First-principles data

Compound & Symmetry & Functional & Result & expt. \\
\hline
PbOs(PO$_{4}$)$_{2}$ & C2/m, monoclinic & hybrid DFT (HSE06) & calculated minimum direct band gap 2.06 eV & - \\
PdCu4Zn4 & I4/mmm & DFT (r2SCAN) & elastic stiffness C11 216 GPa; elastic stiffness C12 74.8 GPa; elastic stiffness C13 130 GPa; elastic stiffness C33 162 GPa; elastic stiffness C44 76.7 GPa; elastic stiffness C66 18.2 GPa & - \\
bromargyrite (AgBr) & - & DFT (r2SCAN) & elastic stiffness C11 66.1 GPa; elastic stiffness C12 35.0 GPa; elastic stiffness C44 7.5 GPa & C11 56.3 GPa (bromyrite, single crystal, 299 K), C12 32.7 GPa (NaCl type, single crystal, 300 K), C44 7.2 GPa (rock-salt, single crystal, 300 K) \\
Ba$_{3}$GaO$_{5}$ & I4/mcm, tetragonal & hybrid DFT (HSE06) & maximum hole effective mass over all directions 3.2 m_e; effective hole mass for density of states calculations 2.2 m_e; N$_{v}$ at room temperature 8.1e+19 per cm³ & - \\